Computed values

[r²SCAN] BaLaAlO4 [#11]: Vzz at the Ba nucleus = -11.0 ×10²¹ V/m², barium electric field gradient (EFG) asymmetry parameter = 0.10, abs(CQ) for Ba = 62.8 MHz, highest zero-field quadrupole resonance frequency of the Ba nuclei = 31.5 MHz, Vzz at the La nucleus = 12.4 ×10²¹ V/m², lanthanum electric field gradient (EFG) asymmetry parameter = 0.85
[HSE06] LaNCl3 [P-1]: calculated energy band gap = 5.74 eV
[r²SCAN] La8Ru2Ir3 [#12]: average Bader volume of La = 29.2 Å^3, average Bader volume of Ru = 34.0 Å^3, average Bader volume of Ir = 33.1 Å^3
[r²SCAN] La3Ga4Ge4 [P2/m]: interband ε2 averaged over 800–2500 nm = 24
[r²SCAN] MgIrPtZn [#216]: volume-specific absorption cross-section σ_abs/V of a small sphere in H₂O (400–700 nm) = 20 μm²/μm³, volume-specific absorption cross-section σ_abs/V of a small sphere in H₂O (700–1350 nm) = 5.2 μm²/μm³
[r²SCAN] Au8Zn2Sn [#12], recoil-free γ-ray resonance absorption by tin-119: Sn IS vs. CaSnO3 or SnO2 = 2.27 mm/s, Sn quadrupole splitting = 0.95 mm/s, Vzz at the Sn nucleus = -10.8 ×10²¹ V/m², tin electric field gradient (EFG) asymmetry parameter = 0.62
[r²SCAN] LiCu3TiS4 [#215]: E_form = -0.97 eV/atom
[r²SCAN] Sr2CeTa2N6 [#139]: calculated logarithmic volume derivative of the minimum direct bandgap = -2.53 eV, bulk modulus of elasticity = 153 GPa
[r²SCAN with spin–orbit coupling] RbSrVSe4 [#11]: SOC-induced valence-band spin splitting = 0.00 meV, valence-band spin-splitting coefficient α = 0.00 eV Å, spin splitting of the conduction band = 0.00 meV, SOC-induced spin-splitting parameter α (conduction band) = 0.00 eV Å
[r²SCAN] NbVMo14 [#65]: real part of the dielectric constant at a wavelength of 633 nm = -1.1, Im(ε) at 633 nm = 30
[r²SCAN] Ca2HfTaN4 [P2/m]: imaginary part of the interband dielectric function at 3 eV = 4.4, imaginary part of the interband dielectric function at 5 eV = 3.0
[r²SCAN] Ta4Pt2C [Fd-3m]: E_form = -0.66 eV/atom
[r²SCAN] La2IrSn4 [#38]: NN Ir–Sn separation = 2.58 Å, shortest Sn–Sn bond length = 2.95 Å, NN La–Sn separation = 3.32 Å
[r²SCAN] Sc3TaNb2C6 [#12]: average volume per atom = 11.8 A^3/atom
[r²SCAN] RhPdCuAl [#216]: CIE L* = 79, a* (CIELAB colour) = -2, colour coordinate b* = 2, CIE 1976 a,b chroma = 2
[r²SCAN+U] NiMn2O6 [#162]: mean Bader effective charge QB of Ni = 1.46 e, mean Bader effective charge QB of Mn = 2.03 e, mean Bader effective charge QB of O = -0.92 e
[r²SCAN] TiMoGe [#59]: occupation n_4p per Ge atom = 3.0, EF-referenced center of mass of the occupied Ge 4p partial DOS = -3.55 eV
[r²SCAN] LaNi3Ge2 [#194]: unscreened free-carrier plasma energy ħω_p = 4.63 eV, unscreened plasma energy (minimum over polarisation directions) = 3.65 eV, energy of the lowest plasmon mode = 14.84 eV, LSPR quality factor −ε′/ε″ (λ = 633 nm) = 0.05, opaque-surface solar absorptance α_sol = 43 %, T_vis of a 10 nm film = 32 %
[r²SCAN+rVV10] KCaBeCl5 [#15]: energy separation between the two highest valence bands = 0.00 eV
[r²SCAN] Sr2ZnIn3 [Cm]: mean Bader effective charge QB of Sr = 1.33 e, mean Bader effective charge QB of Zn = -0.50 e, mean Bader effective charge QB of In = -0.72 e
[r²SCAN+U] PbCo(SeO4)2 [#12]: electron band mass = 0.64 m_e
[r²SCAN] YScNi2Zn [#44]: Vzz at the Y nucleus = 4.09 ×10²¹ V/m², yttrium electric field gradient (EFG) asymmetry parameter = 0.14, Vzz at the Sc nucleus = -1.59 ×10²¹ V/m², scandium electric field gradient (EFG) asymmetry parameter = 0.85, abs(CQ) for Sc = 8.43 MHz, highest zero-field quadrupole resonance frequency of the Sc nuclei = 1.67 MHz
[r²SCAN] Mn7GeN2 [P4/mmm]: modulus of elasticity in shear = 65.2 GPa, E = 163 GPa, ν = 0.25, calculated density = 6.37 g cm⁻³, bulk modulus of elasticity = 108 GPa, universal anisotropy = 0.29
[r²SCAN] YCu6Au6 [#71]: plasma energy ħω_p = 5.16 eV, RMS Fermi velocity = 7.27 ×10⁵ m/s, resistivity–mean free path product (ρλ) = 14.3 ×10⁻¹⁶ Ω m², ħω_p,min = 4.54 eV, largest principal plasma frequency = 5.44 eV, best-axis ρλ = 13.0 ×10⁻¹⁶ Ω m²